Calculated properties

compound	system	theory	remark	binding energy to a neighboring Ti vacancy (positive = attractive) [eV]
In at an Ti site in a-Ti<sub>42</sub>Si<sub>8</sub>N<sub>50</sub>	avg. over sites	PBEsol on r2SCAN geometries	not checked against measurements; a learned potential made the glass; some hops differ from the host atom's; sites were chosen for an easy hop of the host's atom	0.37